Calculated properties

formula	symmetry	method	remark	electron mean free path at 295 K, as ρλ over the phonon-limited resistivity (along a) [nm]	electron mean free path at 295 K, as ρλ over the phonon-limited resistivity (along b) [nm]	electron mean free path at 295 K, as ρλ over the phonon-limited resistivity (along c) [nm]	current-weighted electron mean free path at 295 K (along a) [nm]	current-weighted electron mean free path at 295 K (along b) [nm]	current-weighted electron mean free path at 295 K (along c) [nm]
Lu₂Ni₂Al intermetallic	Immm	r2SCAN with spin–orbit coupling + Boltzmann transport	the same calculation in r2SCAN missed its lab check	8.67	6.22	5.75	9.25	7.01	6.40
YCoGe₂ (yttrium cobalt germanide)	Cmcm	r2SCAN with spin–orbit coupling + Boltzmann transport	the same calculation in r2SCAN missed its lab check	6.59	6.03	6.61	6.96	6.40	6.79